Crystal, Space group, Case, Functional, Remark, Result, observed
Zn2SeO, P-4m2, -, DFT-PBEsol, -, volume per atom 16.2 Å3/atom, -
FeSbO4, I41md, +2.4% biaxial strain in the (001) plane, DFT-r2SCAN, -, total energy per atom referenced to zero strain 12.55 meV/atom; avg. in-plane stress (+ = tension) 7.269 GPa, -
ordered Mg0.5Hg0.5Se, C2/c, -, DFT-PBEsol, -, enthalpy of formation -0.67 eV per atom, -
Nb2 Ta5, I4/mmm, -, DFT-r2SCAN, -, unit-cell parameter a 3.303 Å; lattice constant c 23.17 Å; theoretical density 14.33 g/cm3; avg. NN distance rNN 2.859 Å; minimum first-shell coordination distance d_min of Ta 2.862 Å; maximum first-shell bond length around tantalum 2.868 Å, -
ordered ZrCuGe0.5Si0.5Sb, P-4m2, -, r²SCAN+SOC, -, average DOS within approximately ±0.2 eV of the Fermi level 0.196 states/eV per atom, -
CH4Bi2O, P-42_1m, external pressure of 3 GPa, HISS, -, theoretical E_gap 0.00 eV, -
Si2H4O2SSe, Pc, -, HSE06+D3, -, theoretical E_gap 4.34 eV, -
Co1 Si1 Ta1, R-3m, -, DFT-HSE06, -, min. optical phonon freq. at Γ (imag. as negative) 156.9 cm⁻¹, -
AgVO3 (silver metavanadate), C2/m, lattice fixed to that of AgTaO3, PBE0, -, theoretical E_gap 3.47 eV, -
In4 La3 Lu1, P4/mmm, -, DFT-PBEsol, -, volume per atom 28.0 Å3/atom, -
Al1 Mg2 Na1 Se4, I-42m, -, SG4, -, enthalpy of formation -1.03 eV per atom, -
Co1 Pt1 Sn1 U2, Pmc2_1, -, DFT-PBEsol, -, unit-cell parameter a 3.341 Å; cell parameter along the b axis 7.457 Å; lattice constant c 7.685 Å; theoretical density 14.72 g/cm3; avg. NN distance rNN 2.683 Å, -
C2 O1 Ti6, P4_2/mnm, -, DFT-PBEsol, -, min. optical phonon freq. at Γ (imag. as negative) 88.40 cm⁻¹, -
Fr2AsOF5, I4mm, "-2.4% uniaxial strain along [110], other dimensions held", r²SCAN+D4, -, effective mass of electrons 0.67 mₑ, -
Al1 La1 Pd4, Cmmm, -, r²SCAN-L, -, volume per atom 18.4 Å3/atom, -
Ge3 La1 Mg4, P4/mmm, -, MS1, -, average DOS within approximately ±0.2 eV of the Fermi level 0.315 states/eV per atom, -
NiNa2Mn2O6, R3, on the lattice of NiAg2Mn2O6, DFT-r2SCAN, -, effective mass of electrons 3.91 mₑ, -
AgAlClBr3, P1, -, DFT-r2SCAN, -, volume per atom 31.9 Å3/atom, -
Be3Mg3SeTe5, P3m1, -, DFT-PBEsol, -, bulk modulus 47 GPa, -
C4Br4S3, P-1, -1.5% biaxial strain in the (010) plane, rVV10, -, theoretical E_gap 1.02 eV, -
tetragonal hafnium oxide, -, "+3% shear, axes [001] and [110]", r²SCAN0, -, theoretical E_gap 7.52 eV, unstrained HfO2 (phase not stated): band gap 5.5 eV (approximate)
Ba1 Mn1 Na2 O8 P2, P-3m1, -, DFT-HSE06, -, enthalpy of formation -2.59 eV per atom, -
ordered Cd0.5Hg0.5S0.5Te0.5, P3m1, "ε_biax = +1.5% in the (11-20) plane, all other strains zero", Stillinger-Weber (force field), without LO-TO splitting, top zone-centre optical mode 340 cm⁻¹, -
CS2 (carbon disulfide), P4_2/mnm, -, PBEsol0, -, theoretical lowest direct band-gap energy E_dir 4.778 eV, -
O4 U1 Y1, P4/mmm, -, DFT-PBEsol, -, magnetization M 0.17 μB per atom, -
C8H4As2, P2_1/c, external pressure of 4.5 GPa, HSE06+D3(BJ), -, volume per atom 11.2 Å3/atom, -
Au2 In3 Pt1, P4/mmm, lattice fixed to that of Mg3PtAu2, PET-OMAD-S (machine-learned potential), -, C11 210.0 GPa; C12 216.3 GPa; C13 214.8 GPa; C33 212.7 GPa; C44 29.01 GPa, -
Pd1 Tl1 Y1, P-62m, -, DFT-r2SCAN, -, theoretical E_gap 0.00 eV, -
C1 V2, P-3m1, -2% isotropic strain within the (11-20) plane, SCAN, -, mean Fermi velocity ⟨vF⟩ 2.389 10⁵ m/s, -
Hf3 Pt1, Pm-3n, -, SOGGA, -, enthalpy of formation -0.55 eV per atom, -
Co4 Ga2 Mg1 V1, P4/mmm, -, DFT (LDA), -, average DOS within approximately ±0.2 eV of the Fermi level 1.005 states/eV per atom; highest spin magnetic moment among all atomic sites 0.001 μ_B, -
Cd1 Rh7, Fm-3m, -, DFT-r2SCAN, -, average DOS within approximately ±0.2 eV of the Fermi level 1.153 states/eV per atom; arithmetic mean of the Voigt and Reuss shear moduli 123.7 GPa; aggregate Young's modulus Y (VRH) 317.7 GPa; C11 359.6 GPa; C12 188.2 GPa; C44 158.1 GPa, -